Calculated properties

crystal, symmetry, case, theory, remark, result, measured
ordered Hg0.5Zn0.5Se0.5Te0.5, "R3m, rhombohedral", -, DFT (r2SCAN), -, lattice constant a 4.348 Å; lattice constant c 21.23 Å, -
BiSb3Se3Te3, "Cm, monoclinic", "ultrathin sheet, 2 monolayers", hybrid DFT (HSE06), -, computed band gap 0.60 eV, -
PbCdTe2, "R-3m, rhombohedral", "point defect Al_{Cd}, 14.3% Al-doped", DFT (LDA), -, density of states within about 0.4 eV of the Fermi level 0.190 states/eV per atom, -
SnO, Pmn21, "sheet, 3 layers", HSE06@PBE, -, computed smallest direct gap 2.856 eV, bulk SnO (P4/nmm): smallest direct gap 2.27 eV
ordered Mg0.5Cd0.5SnO3, "R3, rhombohedral", "neutral point defect V_{Cd}, relative to the pure elements, supercell of 40 atoms", DFT-PBE, -, formation energy 5.36 eV, -
SnPt2S2Se4, C2, -, rev-vdW-DF2, doubtful, electron effective mass 0.65 electron masses, -
ordered RbBSe1.25S1.75, "P1, triclinic", -, DFT (LDA), doubtful, electron effective mass 1.60 electron masses, -
FeSi-type PtGa(001) surface, -, 9.9 Å thick, DFT-PBE, -, density of states within about 0.2 eV of the Fermi level 0.359 states/eV per atom, -
Li2Ag(11-20) surface, "R3m, rhombohedral", 7.4 Å thick, DFT-PBEsol, doubtful: it includes the strain energy of another functional's geometry, surface energy 0.61 J/m², -
WMo3S5Se3, Cm, "neutral Se vacancy (site 2 of 3), 24-atom cell, from the pure elements", r²SCAN+D3(BJ), doubtful: it includes the strain energy of another functional's geometry, formation energy 2.82 eV, -
LaAsI6, "R3, rhombohedral", -, PET-OMat-S+D3(BJ) (machine-learned potential), -, bulk modulus 11 GPa, -
ordered RuP0.5As0.5(010) surface, "Pmc21, orthorhombic", 12.9 Å thick, PET-OMat-S (machine-learned potential), -, surface energy 1.85 J/m², -
In5GaN6, "P31m, trigonal", -, hybrid DFT (HSE06), -, computed widest gap near the Fermi level 0.989 eV; computed gap between filled and empty levels 0.989 eV, -
TaRu2Al, P4/mmm, "Pt substituting for Ru, 1 in 16", DFT (LDA), -, density of states within about 0.4 eV of the Fermi level 0.377 states/eV per atom, -
YSc2AlN4, "P2/m, monoclinic", "neutral point defect Y_{Sc} (site 1 of 2), supercell of 32 atoms", DFT-PBE, doubtful: the cell's symmetry or starting geometry may have kept it from a lower structure, computed gap between filled and empty levels 0.245 eV, -
Cd2HgS2Se, P3m1, "neutral Se vacancy, under +1.6% of biaxial strain in the (0001) plane (on the ordered crystal's own axes), 24-atom cell, from the pure elements", vdW-DF-cx, -, formation energy 1.99 eV, -